monoclinic F7MoTl3 in Cm; r2SCAN+U; mean local plus induced spin moment per Mo atom: 2 μB
rhombohedral Cl6RbRe in R-3; r2SCAN; mean local plus induced spin moment per Re atom: 1.98 μB
LaZn3Ti4O12 in Im-3; r2SCAN; mean local plus induced spin moment per Ti atom: 0.20 μB
orthorhombic AgF4Fe in Pmna; r2SCAN+U; mean local plus induced spin moment per Fe atom: 5 μB
monoclinic CoNbO5Sr in C2/c; r2SCAN+U; mean local plus induced spin moment per Co atom: 4 μB
tetragonal AsCrO6Sn in P42nm; r2SCAN+U; mean local plus induced spin moment per Cr atom: 3 μB
triclinic Ca2CrO8Ta2 in P-1; r2SCAN+U; mean local plus induced spin moment per Cr atom: 4 μB
triclinic Cl8Cu2RbTh in P-1; r2SCAN+U+rVV10; mean local plus induced spin moment per Cu atom: 0.50 μB
tetragonal FeMg14O16V in P4/mmm; r2SCAN; mean local plus induced spin moment per Fe atom: 3.94 μB; mean local plus induced spin moment per V atom: 2.96 μB
tetragonal GaMnNbO6 in P42nm; r2SCAN+U; mean local plus induced spin moment per Mn atom: 3 μB
trigonal F9K3Mg2V in P-3m1; r2SCAN+U; mean local plus induced spin moment per V atom: 3 μB
tetragonal AlCrNiO4 in P41; r2SCAN; mean local plus induced spin moment per Ni atom: 1.92 μB; mean local plus induced spin moment per Cr atom: 2.92 μB
tetragonal MgPd3Ti2 in P4/mmm; r2SCAN; mean local plus induced spin moment per Ti atom: 0.80 μB
rhombohedral Ba3IrO9Rh2 in R-3m; r2SCAN; mean local plus induced spin moment per Rh atom: 0.32 μB; mean local plus induced spin moment per Ir atom: 0.32 μB
rhombohedral ordered W0.5Mo0.5F3 in R-3; r2SCAN+U; mean local plus induced spin moment per W atom: 3 μB; mean local plus induced spin moment per Mo atom: 3 μB
monoclinic Ca2IrO6Sn in P21/c; r2SCAN; mean local plus induced spin moment per Ir atom: 1 μB